First-principles data

We ran r2SCAN meta-GGA on Ba4GeP in P4/mmm, tetragonal (+5.4% shear, axes [110] and [001]) and found that its mean nearest-neighbour distance is 3.344 Å, its minimum distance from P to its nearest neighbors is 3.334 Å and its d_max from P to its first coordination shell is 3.410 Å.
We ran r2SCAN meta-GGA on SnSi4Ge2C in Cm and found that its highest Gamma-point phonon wavenumber of the calculated cell is 713.1 cm^-1 and its SnSi6C–SnGe6C mixing energy (Cm endmembers as reference) is 8.019 meV per atom.
When CaZnSSe in Pmm2, orthorhombic is calculated with HSE06 hybrid DFT, the calculated direct band gap is 2.761 eV.
When Hf2ZrRuN4 in P4mm, tetragonal is calculated with PET-OMat-S (machine-learned potential), the E_form is -1.28 eV/atom.